PtAg3 in I4/mmm, Au substituting for Ag (site 1 of 2), 1 in 24 by hybrid DFT (HSE06) (remark: doubtful: it includes the strain energy of another functional's geometry) -> substitutional energy -0.10 eV
(101̄1)-oriented Au₆AgSn₈ surface in R3̄, film 13.1 angstroms in thickness by HISS -> calculated band gap Eg 0.00 eV
(001)-oriented La₂WN₄ surface in Fddd, film 13.1 angstroms in thickness by BEEF-vdW -> electron affinity (EA) 3.86 eV
PbB₂ZrO₆ in R3̄, Bᵢ (q = 0) center, 30-atom supercell by hybrid DFT (HSE06) -> calculated largest energy gap near the Fermi level 3.108 eV, calculated HOMO-LUMO energy gap ΔEHL 1.251 eV, net μ_spin per cell 1 μB, highest spin moment of any atom 0.117 μB